formula; functional; remark; result
tetragonal BaO2(001) on top of cubic BeS(110); r²SCAN+rVV10; -; "work per unit area to separate the interface into two free surfaces 0.296 J/m²; minimum atom–atom distance between film and substrate 2.87 Å; potential step due to the interface dipole -0.0421 eV"
body-centered cubic Na(110) on top of rhombohedral CdCN2(01-12); r²SCAN+rVV10; this method failed a lab check: work of separation; work per unit area to separate the interface into two free surfaces 0.633 J/m²
Im-3m Nb(111) on Pm-3m HoMg(111), fit 4; r²SCAN+rVV10; -; "work per unit area to separate the interface into two free surfaces 3.05 J/m²; minimum atom–atom distance between film and substrate 2.80 Å; contact potential difference V_CPD 1.06 eV"
cubic BaMoO3(100) on top of tetragonal SrO2(001); r²SCAN+rVV10; this method failed a lab check: work of separation; work per unit area to separate the interface into two free surfaces 3.31 J/m²